Compound, System, Theory, Remark, Result
the reaction Rh(C2H4)2(acac)* + H* → Rh(C2H4)2* + Hacac* on Rh(111), "Hacac: acetylacetone (enol), acac: acetylacetonate", harmonic transition-state theory on r²SCAN+rVV10//rev-vdW-DF2, "the same calculation in rev-vdW-DF2 missed its lab check on barriers; only an estimate, as no saddle converged; the slab's lower magnetic state isn't used", "log10 k_fwd (s⁻¹ per site, unit coverages) at 200 °C 2.6; log10 k_fwd (s⁻¹ per site, unit coverages) at 300 °C 4.8; log10 k_fwd (s⁻¹ per site, unit coverages) at 400 °C 6.3; log10 kb (s⁻¹ per site, unit coverages) at 300 °C 5.8"
the reaction TiI4* + SiH3* → TiI3* + SiH3I* on Si-terminated C54-TiSi2(111), -, harmonic transition-state theory on r²SCAN+rVV10//rev-vdW-DF2, the same calculation in rev-vdW-DF2 missed its lab check on barriers, "log10 k_fwd (s⁻¹ per site, unit coverages) at 200 °C 8.0; log10 k_fwd (s⁻¹ per site, unit coverages) at 300 °C 8.7; log10 k_fwd (s⁻¹ per site, unit coverages) at 400 °C 9.2"
breakdown of CHCO already adsorbed on molybdenum (321) into CH* and CO*, -, harmonic transition-state theory on rev-vdW-DF2, this method missed its lab check on barriers; the saddle has no imaginary mode on a rigid slab, "log10 of the forward rate constant in s⁻¹ at 200 °C 4.7; log10 of the forward rate constant in s⁻¹ at 300 °C 6.3; log10 of the forward rate constant in s⁻¹ at 400 °C 7.3; log10 kb (s⁻¹ per site, unit coverages) at 300 °C 4.4"
*CH3NH2 → *CH3NH + *H on the Ni/Si-terminated NiSi(111) facet, -, harmonic transition-state theory on r²SCAN+rVV10//rev-vdW-DF2, the same calculation in rev-vdW-DF2 missed its lab check on barriers, "log10 of the forward rate constant in s⁻¹ at 200 °C 5.6; log10 of the forward rate constant in s⁻¹ at 300 °C 6.9; log10 of the forward rate constant in s⁻¹ at 400 °C 7.8; log10 kb (s⁻¹ per site, unit coverages) at 300 °C 1.3; log10 of the fraction of gas-phase collisions with the surface that lead to reaction at 300 °C 0.0"